{"formula": "baddeleyite (ZrO2)", "case": "Y at the Zr position next to H at an interstitial site (Y_Zr–H_i), charge -1, spin 1/2, about C1 symmetry, nucleus: Zr with 7 O at 2.05 to 2.29 Å, 5.7 Å from the atom with the most spin", "xc": "DD-PBE0 on HSE06 geometries", "remark": "hardly checked against measurements for such a metal; this charge is never the stable one; the orbital term is left out, and may be large; the isotropic part lacks core polarization", "axial hyperfine parameter b of ⁹¹Zr (defined by A∥ = a + 2b) [MHz]": 0.41}